DFT results

TPSS run on NaHF2 (I4/mcm), neutral H interstitial, 32-atom cell, from the pure elements (remark: doubtful: it includes the strain energy of another functional's geometry) finished: defect formation energy = 5.3 eV
PET-OMat-S (machine-learned potential) run on ZrTi₄N₅ (C2/m, #12), point defect Zr_Ti× (site 1 of 2), pure-element reservoirs, 30-atom supercell finished: defect formation energy = 0.2 eV
PBEsol run on orthorhombic MgSiN₂, point defect Siᵢ×, pure-element reservoirs, 32-atom supercell finished: defect formation energy = 7.7 eV
PET-OMat-S (machine-learned potential) run on Ta₃TiSi₈ (C222, #21), point defect Hᵢ×, pure-element reservoirs, 24-atom supercell finished: defect formation energy = 1.1 eV
PET-OMat-S (machine-learned potential) run on In₅Al₂As₇ (Cm, #8), point defect V_As× (site 2 of 7), pure-element reservoirs, 42-atom supercell finished: defect formation energy = 2.0 eV
PBEsol run on In₂AlP₃ (P3m1, #156), point defect Fᵢ×, pure-element reservoirs, 24-atom supercell (remark: doubtful: it includes the strain energy of another functional's geometry) finished: defect formation energy = -2.6 eV
optB86b-vdW run on SiGe5N8 (Pm), neutral Si-on-Ge antisite (site 1 of 5), 42-atom cell, from the pure elements (remark: doubtful: it includes the strain energy of another functional's geometry) finished: defect formation energy = -2.6 eV
PET-OMat-S (machine-learned potential) run on rock-salt ZrN (Fm-3m), neutral C interstitial, 54-atom cell, Zr-rich finished: defect formation energy = 4.1 eV
MACE-MPA-0 (machine-learned potential) run on NaBiSSe (R3m, #160), point defect V_Na×, pure-element reservoirs, 28-atom supercell finished: defect formation energy = 1.9 eV
PET-OMAD-S (machine-learned potential) run on TiTaSi4 (Amm2), neutral Ti vacancy, 30-atom cell, from the pure elements finished: defect formation energy = 2.5 eV
MACE-MPA-0 (machine-learned potential) run on TaSiC2 (P3m1), neutral Si-on-Ta antisite (site 1 of 3), 36-atom cell, from the pure elements finished: defect formation energy = 0.3 eV
MACE-MPA-0 (machine-learned potential) run on TiNb₂MoN₄ (Pmm2, #25), point defect V_Mo×, pure-element reservoirs, 32-atom supercell finished: defect formation energy = -0.3 eV
rev-vdW-DF2 run on β-Bi₂Pd, point defect V_Bi×, (001) biaxial strain ε = -1.2%, 27-atom cell, Bi-rich limit finished: defect formation energy = 0.5 eV
SevenNet-0+D3(BJ) (machine-learned potential) run on Ba3SrTa2O9 (P-3m1), neutral Ta vacancy, 30-atom cell, from the pure elements finished: defect formation energy = 16.8 eV
PBE run on Zr₃Ta₃Al₂C₄ (P-3m1, #164), point defect V_Ta× (6-fold site), pure-element reservoirs, 36-atom supercell (remark: doubtful: it includes the strain energy of another functional's geometry) finished: defect formation energy = 7.2 eV
MACE-MPA-0 (machine-learned potential) run on InGaAl₂O₆ (R3, #146), point defect V_O× (4-fold site), pure-element reservoirs, 40-atom supercell finished: defect formation energy = 5.1 eV